[r²SCAN] Sn3V12As (space group Pmmm, No. 47): D(EF) with spin-orbit interaction = 0.90 per eV per atom
[r²SCAN] Ag4AuZn4 (space group I4/mmm): D(EF) with spin-orbit interaction = 0.24 per eV per atom
[r²SCAN] CoTaGe (space group Pnma, No. 62): D(EF) with spin-orbit interaction = 0.23 per eV per atom
[r²SCAN] Cu3Pt3Ni2 (space group Immm, No. 71): D(EF) with spin-orbit interaction = 0.77 per eV per atom, cohesion energy calculated with SO coupling = 4.63 eV per atom
[r²SCAN] Bi2Pt3Sb (space group Cmcm, No. 63): D(EF) with spin-orbit interaction = 0.47 per eV per atom
[r²SCAN] PdIr3La6 (space group P21/m, No. 11): D(EF) with spin-orbit interaction = 0.64 per eV per atom
[r²SCAN] LaPd2BiSb (space group P4/nmm): D(EF) with spin-orbit interaction = 0.49 per eV per atom
[r²SCAN] Pt3Ir3Hf2 (space group Pmmm, No. 47): D(EF) with spin-orbit interaction = 0.49 per eV per atom, cohesion energy calculated with SO coupling = 6.80 eV per atom
[r²SCAN] IrRh3La2Si4 (space group P-4m2, No. 115): D(EF) with spin-orbit interaction = 0.47 per eV per atom, cohesion energy calculated with SO coupling = 5.97 eV per atom
[r²SCAN] Mg3Ni2Sn (space group Fd-3m): D(EF) with spin-orbit interaction = 0.49 per eV per atom
[r²SCAN] FePuGeH2 (space group Cmcm, No. 63): D(EF) with spin-orbit interaction = 0.64 per eV per atom
[r2SCAN+rVV10] ScTl2SbTe4 (space group P2/m, No. 10): D(EF) with spin-orbit interaction = 0.008 per eV per atom